Zr<sub>3</sub>SiO<sub>8</sub> (space group I-42m, tetragonal) (in the unit cell of Zr<sub>3</sub>GeO<sub>8</sub>) was studied in HSE, where its computed smallest direct gap equals 5.729 eV.

Within r²SCAN+D3(BJ), HfZr2S6 (space group R-3) is found to have a length of lattice vector a of 6.334 Å, a c-axis lattice parameter of 17.57 Å, a density of 4.516 g/cm^3 and a mean NN distance of 2.545 Å.

SrLaLiSSe<sub>2</sub> (space group Cmcm, orthorhombic) was studied in HSE, where its cell volume per atom equals 26.0 Å³/atom.

Nb<sub>2</sub>Ta (space group C2/m, monoclinic) was studied in HSE, where its aggregate shear-wave velocity V<sub>S</sub> equals 1.975 km/s and its Θ<sub>D</sub> (elastic) equals 254.1 K.

YScAg (space group I4mm, tetragonal) was studied in SevenNet-l3i5 (machine-learned potential), where its bulk modulus equals 43 GPa.

stannite BeCu<sub>2</sub>SnSe<sub>4</sub> (space group I-42m, tetragonal) was studied in PBE0-1/3 (remark: doubtful: the cell isn't fully relaxed), where its cell volume per atom equals 21.5 Å³/atom.

Within r²SCAN+SOC, CsTlCuAgBr<sub>3</sub>Cl (space group P1, triclinic) is found to have a cell volume per atom of 34.7 Å³/atom.

Hf<sub>8</sub>Rh<sub>2</sub>AgAu (space group I4/mmm, tetragonal) was studied in r²SCAN, where its density equals 13.74 g/cm^3, its mean NN distance equals 2.901 Å, its length of lattice vector a equals 4.574 Å, its c-axis lattice parameter equals 22.40 Å, its mean bond length at the Au site for 12-fold coordination equals 3.067 Å and its mean bond length at the Ag site for 12-fold coordination equals 3.067 Å.